With strained cells' stresses (r2SCAN), we obtain for Sn2GeTe3 (Pnma, #62) an input longitudinal modulus for the AMSET calculation of 35 GPa.
With r2SCAN, we obtain for CaH2(1 0 0) surface (P4_2/mnm, #136) a γ_surf of 0.58 J m⁻².
Calculations on K2TiW3O12 (Pn-3m, #224) (temperature: 600) with self-consistent phonons (a learned potential corrected by r2SCAN+U, on DFT's structure as the potential relaxed it when warm) yield a minimum static SCPH frequency in the superlattice at 600 K with an r2SCAN+U-corrected potential of 28 cm^-1, a SCPH static frequency of the lowest cell-doubling mode at 600 K with a machine-learned potential corrected to r2SCAN+U of 28 cm^-1, a static frequency of the lowest Γ-point optical phonon at 600 K (SCPH, r2SCAN+U-corrected potential) of 28 cm^-1, a static frequency of the softest zone-centre optic mode, when that mode is polar, from SCPH at 600 K using an r2SCAN+U-corrected interatomic potential of 28 cm^-1, a SCPH anharmonicity parameter σ at T = 600 K with an r2SCAN+U-corrected interatomic potential of 0.54 and an average atomic volume Vat at 600 K within SCPH (MLFF corrected to r2SCAN+U) of 12.99 A^3/atom.
Calculations on KTlTe (Pnma) (temperature: 300) with Boltzmann equation in PET-MAD, on a structure that the potential relaxed and DFT didn't yield a mean frequency-normalised phonon linewidth at room temperature from MLIP-based Boltzmann transport of 7.32 %.